Computed values

According to DFT-HSE06, CaIrInSn (space group Cmc2₁, #36) (P = 2 GPa) has an average volume per atom of 22 Å^3/atom.

At the DFT-PBEsol level, BaV₅O₈ (space group P4/m, #83) shows an average volume per atom of 10 Å^3/atom.

At the r2SCAN+D3(BJ) level, HfZr2PtSe8 (space group P2/m) shows an average volume per atom of 24 Å^3/atom.

According to SevenNet-0 (machine-learned potential), Co₃Ni (space group P-6m2, #187) (P = 16 GPa) has an average volume per atom of 10 Å^3/atom.